AgAsS [Pnma, #62] by r²SCAN => root-mean-square displacement of sulfur atoms along a at 298 K 0.126 Å, square root of the b-axis mean-square displacement of S at 298 K 0.157 Å, root-mean-square displacement of sulfur along the c axis at 298 K 0.152 Å
BaCrTeO6 [C2, #5] by r²SCAN => F_vib including zero-point energy at 50 K 69 meV/atom, F_vib including zero-point energy at 100 K 67 meV/atom, F_vib including zero-point energy at 200 K 57 meV/atom, F_vib including zero-point energy at 298 K 40 meV/atom, F_vib including zero-point energy at 600 K -48 meV/atom, F_vib including zero-point energy at 1000 K -219 meV/atom